Computed values

When AgIn (space group P4/mmm) (-1% biaxial strain in the (100) plane) is calculated with PET-OMat-S (machine-learned potential), the lowest optical phonon at the zone centre (negative if imaginary) is 72.66 cm⁻¹.

When PbSnSTe (space group Pmmn) (+2.4% uniaxial strain along [001], other dimensions held) is calculated with PBE, the lowest optical phonon at the zone centre (negative if imaginary) is -56.44 cm⁻¹.

We ran Stillinger-Weber (force field) on Cd2STe (space group P3m1) (+3% biaxial strain in the (0001) plane) and found that its lowest optical phonon at the zone centre (negative if imaginary) is 71.22 cm⁻¹.

We ran PBEsol on AlGa<sub>2</sub>As<sub>3</sub> (space group #156) (+1% uniaxial strain along [11-20]) and found that its lowest optical phonon at the zone centre (negative if imaginary) is 53.47 cm⁻¹.

When AlSc<sub>7</sub>N<sub>8</sub> (space group #166) is calculated with PET-OMat-S (machine-learned potential), the lowest optical phonon at the zone centre (negative if imaginary) is 81.58 cm⁻¹.

When ZnHgS<sub>2</sub> (space group #156) (+1.6% uniaxial strain along [0001]) is calculated with Stillinger-Weber (force field), the lowest optical phonon at the zone centre (negative if imaginary) is 67.85 cm⁻¹.

When 1T-NbSe<sub>2</sub> (space group #164) (-3% biaxial strain in the (0001) plane) is calculated with GFN1-xTB (tight binding), the lowest optical phonon at the zone centre (negative if imaginary) is 116.0 cm⁻¹.

When Ga<sub>2</sub>BAs<sub>3</sub> (space group #44) (-3% biaxial strain in the (010) plane, other dimensions held) is calculated with LDA, the lowest optical phonon at the zone centre (negative if imaginary) is 72.24 cm⁻¹.